Calculations on Zr substituting for Hf in Mn2HfTiO6 (R3) (1 in 4) with LDA yield a lattice parameter a of 5.128 angstrom, a unit cell dimension c of 13.97 angstrom, a mean dopant-site bond length (CN = 6) of 2.096 angstrom and a ΔV_atom/V_atom of 0.193 %.

With PBE, we obtain for pyrite-type PtBi2 (Pa-3) a lattice parameter a of 6.832 angstrom, a theoretical density of 12.77 g/cc, an avg. NN distance rNN of 2.823 angstrom and a shortest interatomic distance of 2.823 angstrom. In the lab, it shows a = 6.68 Å (pyrite type) and a density of 13.526 g/cm³ (pyrite, 298 K).